monoclinic HfO$_2$, titanium-lutetium pair (Ti$_{Hf}$–Lu$_{Hf}$), charge -1, atom: Lu with 7 O at 2.14 to 2.33 Å, part of the defect | HSE06 ΔSCF on r²SCAN geometries (remark: such values missed their lab check, which had only other elements) | Lu 4d binding energy minus that of lutetium substituting for hafnium in charge state -1: 0.17 eV